DFT results

PBEsol on r²SCAN geometries predicts that an excess Ta atom in non-crystalline Ru70Ta30 (initial guess: largest voids, structure relaxed, mean across sites) (remark: not checked against measurements; a learned potential made the glass) has an E_sol (ref. bulk Ta) of -0.29 eV.
r2SCAN meta-GGA predicts that a Sn dopant on a N site (Sn(N)) in WN (tungsten mononitride) (Pm-3m, No. 221) (remark: not checked against measurements) has a Sn impurity formation energy, referenced to bulk Sn and N2 of 6.15 eV.
r2SCAN meta-GGA gives the Mo interstitial (Mo(i)) in HfB2 (hafnium diboride) (P6/mmm, No. 191) (remark: not checked against measurements; may not be converged with the cell's size; it pushes an atom of B off its site) a solution energy of Mo relative to bulk Mo of 13.19 eV.
optB86b-vdW on r²SCAN geometries predicts that Sb on Os's site in Os (P63/mmc) (remark: not checked against measurements) has a solution energy of Sb relative to bulk Sb of 2.40 eV.